Relaxed structures from a DFT study of interstitial Na at the Cd core of the 30° Shockley partial in CdTe (F-43m)

They can include metastable forms and reference structures, such as a clean host or a free molecule. Learned potentials proposed many of the starting structures, and made any amorphous part.

The defect in the dipole's cell (Cd288NaTe288, charge +1), relaxed in r2SCAN:
577
Lattice="24.8616 -22.7179 1.0841 23.4425 22.7179 -1.3517 0 0 18.5481" pbc="T T T"
Cd 33.154 11.911 -0.707
Cd 17.084 11.749 -0.554
Te 17.123 14.614 -0.551
Te 27.887 7.093 -0.452
Cd 22.48 8 -0.452
Cd 30.534 8.069 -0.549
Te 22.476 10.844 -0.489
Te 30.518 10.887 -0.548
Cd 25.147 11.805 -0.49
Te 25.173 14.641 -0.464
Cd 19.815 15.549 -0.474
Cd 27.848 15.616 -0.508
Te 19.882 18.402 -0.392
Te 27.897 18.446 -0.421
Cd 22.579 19.369 -0.373
Te 30.88 -0.509 -0.135
Cd 17.446 0.376 -0.057
Cd 25.507 0.459 -0.143
Cd 33.488 0.508 -0.112
Te 20.353 -4.255 0.125
Cd 31.102 -3.359 0.107
Cd 23.011 -3.317 0.059
Te 36.618 -4.212 0.205
Te 17.764 -8.041 0.342
Cd 36.599 -7.106 0.324
Cd 15.047 -3.241 0.343
Cd 12.422 -7.063 0.609
Cd 39.329 -3.394 0.606
Te 9.736 -8.006 0.725
Te 12.401 -4.273 0.688
Cd 7.135 -3.275 0.848
Te 39.587 -0.502 0.906
Te 47.591 -0.503 0.854
Cd 44.95 0.463 0.917
Te 7.233 -0.446 0.963
Cd 4.599 0.502 1.086
Te 4.872 3.334 1.325
Cd 7.596 4.254 1.336
Cd 39.964 4.384 1.32
Te 7.654 7.108 1.44
Te 39.936 7.179 1.405
Cd 37.233 0.755 1.57
Te 13.116 3.179 1.615
Te 37.234 3.527 1.643
Cd 10.372 7.976 1.553
Cd 34.522 8.365 1.642
Cd 13.068 11.78 1.641
Na 34.561 5.32 1.689
Te 15.76 7.034 1.733
Te 34.535 11.095 1.651
Cd 15.773 4.167 1.782
Te 31.912 7.108 1.786
Cd 18.437 7.972 1.82
Te 18.442 10.83 1.772
Te 26.501 10.867 1.829
Cd 21.12 11.772 1.827
Cd 29.162 11.844 1.772
Te 21.155 14.621 1.845
Te 29.18 14.666 1.806
Te 21.258 3.299 1.934
Cd 31.708 4.232 1.867
Te 23.854 7.078 1.875
Cd 26.511 8.037 1.862
Cd 23.837 15.581 1.858
Te 23.896 18.421 1.94
Cd 26.582 19.402 1.905
Cd 13.595 0.309 1.985
Te 29.166 3.231 1.962
Cd 23.915 4.241 1.967
Te 26.851 -0.513 2.19
Te 34.874 -0.505 2.206
Cd 29.503 0.398 2.177
Cd 21.505 0.472 2.173
Te 18.87 -0.485 2.257
Cd 24.409 -18.444 2.44
Te 24.373 -4.266 2.383
Te 32.495 -4.267 2.443
Cd 27.039 -3.348 2.375
Te 21.719 -19.426 2.513
Te 24.471 -15.609 2.527
Cd 27.162 -14.658 2.5
Te 27.176 -11.815 2.523
Cd 29.865 -10.889 2.54
Te 21.78 -8.032 2.541
Te 29.85 -8.036 2.495
Cd 24.452 -7.1 2.484
Cd 35.187 -3.395 2.493
Cd 19.012 -3.305 2.451
Cd 19.195 -14.612 2.619
Te 35.244 -11.87 2.621
Cd 21.826 -10.856 2.566
Cd 32.538 -7.137 2.552
Te 16.374 -4.277 2.627
Te 19.145 -11.8 2.664
Te 37.945 -8.058 2.656
Cd 16.437 -7.08 2.669
Cd 13.833 -10.811 2.844
Cd 40.643 -7.167 2.847
Te 13.764 -8.014 2.914
Te 40.701 -4.294 2.918
Cd 43.419 -3.377 3.012
Cd 11.124 -3.272 3.035
Cd 8.405 -7.063 3.058
Te 8.439 -4.25 3.148
Te 43.598 -0.524 3.224
Cd 40.992 0.501 3.228
Te 11.188 -0.471 3.327
Cd 8.578 0.538 3.263
Te 3.268 -0.476 3.397
Cd 0.623 0.479 3.449
Te 41.184 3.31 3.615
Te 8.949 3.346 3.661
Cd 38.605 8.12 3.731
Cd 11.718 4.177 3.864
Te 11.7 7.045 3.895
Te 35.896 7.19 3.926
Cd 14.396 7.949 4.048
Te 14.406 10.827 3.974
Cd 33.149 11.917 4.024
Te 17.207 3.28 4.145
Cd 30.532 8.066 4.131
Te 22.477 10.849 4.149
Te 30.514 10.884 4.083
Cd 17.089 11.758 4.087
Te 17.124 14.622 4.086
Cd 27.849 15.618 4.134
Te 33.317 3.361 4.152
Cd 19.872 4.221 4.243
Cd 35.998 4.348 4.197
Te 19.814 7.067 4.152
Te 27.885 7.088 4.177
Cd 22.485 8.006 4.193
Cd 25.148 11.807 4.15
Te 25.174 14.643 4.174
Cd 19.817 15.55 4.165
Te 19.882 18.403 4.246
Te 27.898 18.447 4.213
Te 25.276 3.289 4.304
Cd 27.909 4.264 4.318
Cd 22.579 19.369 4.266
Te 14.902 -0.502 4.496
Te 22.865 -0.487 4.502
Te 30.882 -0.502 4.513
Cd 25.51 0.46 4.502
Cd 33.484 0.532 4.491
Cd 17.522 0.471 4.58
Cd 28.413 -18.442 4.732
Te 28.424 -4.262 4.704
Cd 31.101 -3.353 4.747
Cd 23.02 -3.317 4.699
Te 25.713 -19.405 4.753
Cd 20.438 -18.436 4.835
Te 28.489 -15.599 4.815
Cd 31.192 -14.675 4.847
Cd 25.836 -10.873 4.841
Te 25.808 -8.034 4.805
Cd 28.486 -7.11 4.807
Te 20.366 -4.264 4.769
Te 36.623 -4.215 4.845
Te 20.47 -15.61 4.932
Cd 23.158 -14.648 4.851
Te 23.153 -11.816 4.882
Te 31.213 -11.82 4.861
Cd 33.914 -10.926 4.941
Te 33.915 -8.051 4.877
Cd 20.435 -7.087 4.865
Cd 15.029 -3.276 4.946
Cd 17.811 -10.858 4.995
Te 17.771 -8.046 4.983
Cd 36.598 -7.109 4.96
Te 15.123 -11.794 5.157
Cd 39.34 -3.407 5.242
Cd 12.424 -7.072 5.256
Te 12.396 -4.273 5.349
Te 9.733 -8 5.379
Cd 7.138 -3.28 5.478
Te 39.614 -0.523 5.545
Te 47.588 -0.503 5.493
Te 7.25 -0.449 5.588
Cd 44.947 0.464 5.555
Cd 4.614 0.503 5.721
Cd 12.492 0.305 5.827
Te 4.883 3.334 5.96
Cd 7.612 4.249 5.993
Cd 40.036 4.386 5.971
Te 39.925 7.179 6.043
Te 7.659 7.104 6.086
Cd 37.247 0.689 6.229
Te 13.032 3.169 6.182
Cd 10.381 7.956 6.236
Cd 34.525 8.136 6.276
Te 34.54 10.938 6.283
Cd 13.063 11.784 6.28
Te 37.349 3.454 6.422
Cd 15.741 4.072 6.44
Te 15.737 6.97 6.375
Te 31.898 7.114 6.43
Te 18.433 10.81 6.409
Cd 29.165 11.834 6.414
Te 29.178 14.658 6.443
Cd 31.935 4.297 6.495
Te 23.862 7.077 6.512
Cd 18.404 7.946 6.461
Cd 26.523 8.033 6.501
Te 26.501 10.864 6.466
Cd 21.111 11.761 6.467
Te 21.152 14.613 6.483
Cd 23.834 15.576 6.497
Cd 26.585 19.399 6.543
Te 21.262 3.296 6.579
Te 29.317 3.289 6.599
Cd 23.916 4.24 6.617
Te 23.898 18.418 6.577
Te 26.87 -0.494 6.83
Te 34.85 -0.504 6.825
Cd 21.513 0.467 6.808
Cd 29.511 0.46 6.819
Te 18.879 -0.482 6.89
Te 24.382 -4.257 7.024
Cd 27.049 -3.331 7.014
Te 21.715 -19.424 7.145
Cd 24.405 -18.445 7.075
Cd 27.161 -14.657 7.135
Te 29.85 -8.037 7.13
Cd 24.456 -7.092 7.122
Te 32.491 -4.27 7.078
Cd 35.179 -3.386 7.123
Cd 18.991 -3.307 7.071
Te 24.471 -15.609 7.163
Te 27.175 -11.815 7.158
Cd 21.83 -10.853 7.206
Cd 29.863 -10.889 7.173
Te 21.784 -8.028 7.184
Cd 32.537 -7.138 7.182
Cd 19.182 -14.613 7.259
Te 35.246 -11.883 7.271
Te 19.15 -11.8 7.306
Te 37.944 -8.056 7.294
Cd 16.426 -7.076 7.299
Te 16.357 -4.275 7.258
Cd 13.78 -10.836 7.489
Cd 40.643 -7.169 7.487
Te 13.759 -8.035 7.554
Te 40.701 -4.298 7.562
Cd 8.399 -7.059 7.713
Cd 43.418 -3.379 7.651
Cd 11.084 -3.212 7.667
Te 8.423 -4.251 7.791
Te 43.604 -0.527 7.864
Cd 8.645 0.43 7.904
Cd 41 0.504 7.874
Te 3.273 -0.477 8.028
Cd 0.628 0.479 8.083
Te 11.234 -0.483 8.158
Te 8.929 3.283 8.31
Te 41.22 3.307 8.279
Cd 38.598 8.127 8.382
Cd 11.701 4.033 8.522
Te 11.708 6.949 8.548
Te 35.905 7.222 8.575
Te 14.4 10.815 8.606
Cd 33.179 11.876 8.614
Cd 35.831 4.438 8.665
Cd 14.377 7.937 8.671
Te 30.521 10.887 8.723
Cd 17.084 11.748 8.72
Te 17.123 14.613 8.722
Te 17.195 3.228 8.79
Te 33.278 3.313 8.823
Te 19.811 7.055 8.783
Te 27.885 7.085 8.818
Cd 22.482 7.999 8.824
Cd 30.532 8.068 8.758
Te 22.477 10.843 8.786
Cd 25.149 11.802 8.788
Te 25.173 14.639 8.811
Cd 19.815 15.547 8.801
Cd 27.848 15.614 8.769
Te 25.306 3.295 8.935
Cd 19.843 4.204 8.875
Cd 27.952 4.256 8.913
Te 19.883 18.4 8.883
Te 27.896 18.444 8.854
Cd 22.579 19.368 8.901
Te 14.863 -0.557 8.96
Te 22.866 -0.482 9.143
Te 30.877 -0.514 9.145
Cd 25.512 0.466 9.138
Cd 33.485 0.505 9.15
Cd 17.445 0.374 9.219
Te 28.422 -4.267 9.342
Cd 23.014 -3.313 9.334
Te 25.715 -19.405 9.386
Cd 28.414 -18.444 9.363
Te 25.809 -8.035 9.442
Cd 28.487 -7.114 9.444
Te 20.356 -4.251 9.4
Cd 31.098 -3.359 9.385
Cd 20.464 -18.433 9.484
Te 28.485 -15.599 9.451
Cd 31.183 -14.669 9.48
Cd 23.16 -14.647 9.487
Te 23.157 -11.816 9.52
Te 31.21 -11.815 9.496
Cd 25.838 -10.874 9.479
Te 33.913 -8.04 9.513
Cd 20.432 -7.073 9.502
Te 36.618 -4.21 9.477
Te 20.474 -15.607 9.568
Cd 33.908 -10.909 9.571
Cd 17.81 -10.846 9.63
Te 17.768 -8.034 9.617
Cd 36.598 -7.103 9.597
Cd 15.045 -3.245 9.619
Te 15.127 -11.785 9.79
Cd 12.418 -7.07 9.89
Cd 39.331 -3.396 9.878
Te 9.741 -8.034 10.006
Te 12.4 -4.278 9.963
Cd 7.134 -3.275 10.128
Te 47.595 -0.505 10.129
Te 39.591 -0.51 10.177
Te 7.233 -0.446 10.239
Cd 44.954 0.462 10.191
Cd 4.599 0.502 10.361
Te 4.871 3.335 10.599
Cd 7.595 4.255 10.61
Cd 39.973 4.385 10.596
Te 7.653 7.108 10.714
Te 39.935 7.181 10.682
Cd 37.236 0.752 10.843
Cd 10.371 7.976 10.827
Te 13.114 3.177 10.889
Te 37.27 3.509 10.92
Cd 34.535 8.145 10.909
Te 34.538 10.947 10.921
Cd 13.067 11.781 10.915
Te 15.76 7.034 11.008
Te 18.442 10.83 11.047
Cd 29.17 11.839 11.046
Cd 15.77 4.167 11.056
Cd 31.921 4.295 11.136
Te 23.857 7.076 11.149
Te 31.905 7.113 11.061
Cd 18.437 7.972 11.094
Cd 26.519 8.031 11.135
Te 26.506 10.863 11.102
Cd 21.121 11.772 11.101
Te 21.155 14.62 11.12
Te 29.183 14.663 11.08
Cd 23.837 15.579 11.133
Te 21.265 3.299 11.208
Te 29.306 3.286 11.238
Cd 23.927 4.238 11.24
Te 23.896 18.42 11.215
Cd 26.581 19.401 11.18
Cd 13.593 0.307 11.259
Cd 21.505 0.472 11.447
Cd 29.514 0.459 11.446
Te 18.871 -0.486 11.531
Te 26.872 -0.495 11.464
Te 34.873 -0.506 11.476
Cd 27.046 -3.331 11.648
Cd 24.422 -18.443 11.715
Te 24.38 -4.258 11.657
Te 32.495 -4.27 11.716
Cd 19.009 -3.308 11.725
Te 21.736 -19.427 11.79
Te 24.472 -15.607 11.801
Cd 27.162 -14.657 11.774
Te 27.177 -11.814 11.797
Cd 21.829 -10.852 11.841
Cd 29.865 -10.889 11.813
Te 21.784 -8.027 11.815
Te 29.851 -8.037 11.769
Cd 24.456 -7.092 11.758
Cd 32.538 -7.137 11.825
Cd 35.185 -3.386 11.763
Cd 19.188 -14.612 11.896
Te 35.244 -11.87 11.895
Te 19.15 -11.798 11.939
Te 37.943 -8.057 11.93
Cd 16.425 -7.09 11.944
Te 16.372 -4.285 11.901
Cd 13.779 -10.842 12.121
Cd 40.643 -7.17 12.121
Te 13.758 -8.038 12.188
Te 40.702 -4.299 12.191
Cd 8.413 -7.075 12.334
Cd 43.418 -3.378 12.286
Cd 11.123 -3.276 12.309
Te 8.441 -4.26 12.422
Te 43.599 -0.526 12.496
Cd 8.579 0.54 12.537
Cd 40.993 0.503 12.496
Te 11.187 -0.474 12.601
Te 3.268 -0.477 12.672
Cd 0.624 0.479 12.725
Te 8.948 3.347 12.936
Te 41.208 3.308 12.886
Cd 38.597 8.125 13.009
Cd 11.718 4.177 13.138
Cd 35.83 4.435 13.204
Te 11.7 7.045 13.169
Te 35.905 7.221 13.222
Te 14.405 10.827 13.248
Cd 33.181 11.877 13.248
Cd 14.396 7.95 13.322
Te 17.207 3.279 13.417
Te 19.815 7.068 13.425
Cd 30.531 8.071 13.368
Te 22.479 10.849 13.423
Te 30.522 10.89 13.36
Cd 17.088 11.758 13.361
Cd 25.152 11.805 13.421
Te 17.123 14.621 13.361
Te 25.174 14.641 13.447
Cd 19.816 15.551 13.439
Cd 27.85 15.616 13.405
Te 33.279 3.317 13.467
Cd 19.871 4.221 13.511
Cd 27.949 4.257 13.545
Te 27.886 7.086 13.454
Cd 22.488 8.006 13.463
Te 19.88 18.403 13.521
Te 27.898 18.446 13.487
Cd 22.577 19.37 13.54
Te 25.303 3.296 13.571
Te 14.902 -0.505 13.769
Te 22.871 -0.483 13.775
Te 30.873 -0.513 13.779
Cd 25.515 0.467 13.769
Cd 33.479 0.508 13.775
Cd 17.521 0.47 13.853
Te 25.716 -19.406 14.032
Cd 28.415 -18.442 14.008
Te 20.369 -4.26 14.043
Te 28.42 -4.266 13.977
Cd 31.095 -3.358 14.017
Cd 23.023 -3.312 13.971
Cd 20.454 -18.433 14.109
Te 28.49 -15.599 14.089
Cd 31.192 -14.675 14.122
Cd 23.157 -14.647 14.125
Te 31.213 -11.82 14.135
Cd 25.836 -10.874 14.115
Te 25.806 -8.035 14.079
Cd 20.437 -7.083 14.138
Cd 28.484 -7.113 14.08
Te 36.62 -4.212 14.118
Te 20.47 -15.607 14.208
Te 23.154 -11.815 14.156
Cd 33.914 -10.926 14.215
Te 33.915 -8.052 14.151
Cd 36.596 -7.105 14.233
Cd 15.028 -3.28 14.218
Cd 17.811 -10.853 14.265
Te 17.773 -8.042 14.257
Te 15.127 -11.787 14.426
Cd 12.421 -7.08 14.522
Cd 39.338 -3.414 14.514
Te 9.741 -8.031 14.646
Te 12.396 -4.279 14.622
Cd 7.137 -3.28 14.747
Te 39.618 -0.531 14.814
Te 47.586 -0.503 14.767
Cd 44.944 0.464 14.827
Te 7.249 -0.449 14.861
Cd 4.613 0.503 14.996
Cd 12.493 0.304 15.1
Te 4.884 3.334 15.237
Cd 40.024 4.389 15.221
Cd 7.612 4.25 15.268
Te 39.922 7.181 15.323
Te 37.318 3.448 15.431
Te 7.659 7.104 15.36
Cd 37.241 0.678 15.46
Te 13.033 3.169 15.456
Cd 10.381 7.956 15.51
Cd 34.532 8.133 15.547
Te 15.737 6.97 15.648
Te 34.541 10.936 15.559
Cd 13.063 11.785 15.554
Cd 15.742 4.073 15.713
Te 31.898 7.122 15.69
Cd 18.404 7.946 15.733
Te 18.433 10.811 15.683
Te 26.503 10.866 15.74
Cd 21.111 11.762 15.739
Cd 29.167 11.835 15.68
Te 29.179 14.659 15.717
Te 21.261 3.296 15.847
Cd 31.922 4.309 15.763
Te 23.862 7.079 15.786
Cd 26.523 8.035 15.768
Te 21.152 14.613 15.757
Cd 23.834 15.577 15.769
Cd 26.585 19.399 15.816
Te 29.312 3.288 15.873
Cd 23.914 4.241 15.868
Te 23.898 18.419 15.851
Te 26.87 -0.494 16.101
Te 34.855 -0.505 16.117
Cd 21.513 0.467 16.079
Cd 29.512 0.458 16.079
Te 18.88 -0.481 16.163
Te 24.382 -4.257 16.297
Te 32.492 -4.271 16.349
Cd 18.991 -3.307 16.345
Cd 27.049 -3.331 16.287
Te 21.715 -19.425 16.426
Cd 24.404 -18.446 16.353
Te 24.471 -15.61 16.436
Cd 27.161 -14.658 16.408
Te 27.175 -11.815 16.433
Cd 29.863 -10.889 16.448
Te 29.85 -8.038 16.404
Cd 24.455 -7.092 16.396
Cd 35.18 -3.387 16.401
Cd 19.179 -14.613 16.536
Te 35.246 -11.882 16.545
Cd 21.829 -10.854 16.48
Te 21.783 -8.029 16.457
Cd 32.537 -7.138 16.456
Te 16.357 -4.275 16.532
Te 19.149 -11.8 16.577
Te 37.943 -8.055 16.567
Cd 16.426 -7.076 16.572
Cd 13.779 -10.835 16.75
Te 13.759 -8.035 16.825
Cd 40.643 -7.168 16.763
Te 40.699 -4.297 16.839
Cd 43.416 -3.376 16.924
Cd 11.085 -3.212 16.937
Cd 8.401 -7.06 16.962
Te 8.424 -4.252 17.058
Te 43.597 -0.524 17.137
Cd 40.992 0.504 17.142
Cd 8.645 0.43 17.176
Te 3.272 -0.477 17.302
Te 11.235 -0.484 17.43
Cd 0.626 0.478 17.357
Te 41.186 3.31 17.541
Te 8.931 3.283 17.584
Cd 35.962 4.324 17.683
Cd 38.586 8.114 17.659
Cd 11.703 4.033 17.796
Te 11.708 6.95 17.822
Te 35.88 7.175 17.884
Cd 14.377 7.938 17.945
Te 14.4 10.815 17.88
Te 17.196 3.229 18.063
Te 33.295 3.336 18.112
Cd 19.844 4.205 18.144
Cd 27.905 4.269 18.138
Te 19.81 7.056 18.056
Te 14.863 -0.553 18.233
Te 25.276 3.289 18.202
Te 22.861 -0.486 18.416
Cd 28.413 -18.444 18.639
Te 28.425 -4.265 18.615
Te 25.713 -19.406 18.664
Te 28.485 -15.599 18.725
Te 25.809 -8.035 18.716
Cd 28.488 -7.113 18.717
Cd 20.44 -18.438 18.754
Te 20.473 -15.611 18.841
Cd 31.184 -14.669 18.755
Cd 23.161 -14.65 18.76
Te 23.155 -11.818 18.794
Te 31.21 -11.814 18.771
Cd 25.837 -10.875 18.752
Cd 33.908 -10.909 18.846
Te 33.912 -8.039 18.788
Cd 20.428 -7.078 18.774
Cd 17.806 -10.854 18.9
Te 15.119 -11.797 19.056
